Formula; Space group; Case; Functional; Calculated energy band gap [eV]
SrCaTiO4; Cmcm; -; LDA; 1.92
YPd6Sb; P4/mmm; +2.4% uniaxial strain along [001]; HSE06; 0.00
Cs3PSeS2; Cm; Cm order with 33% unlike pairs; PBEsol; 2.09
Sr₂AuCd₃; Imm2, no. 44; -; r²SCAN; 0.00
MgZn₅S₆; C222, no. 21; uniaxial [001] strain of -3%, laterally clamped; GW (G0W0@PBEsol); 3.54
Mg₂STe; P1, no. 1; -; HSEsol; 2.58
NaSnBr₃; P1, no. 1; Cm atomic arrangement with 14% mixed pairs; GW (G0W0@r²SCAN); 4.04
Pb3Mg2Se2Te3; Immm; -; HSE06; 1.42
BaSrZr₂As₄O₁₆; C2/m, no. 12; +3.6% [010]/[001] shear strain; HSE06; 5.51
Ga₂In₄P₅As; P3m1, no. 156; -; GW (G0W0@HSE06); 1.15
CSe₂; Pnma, no. 62; -; HSE06+D3; 3.24
WFeIr6; P4/mmm; -; HSE06; 0.00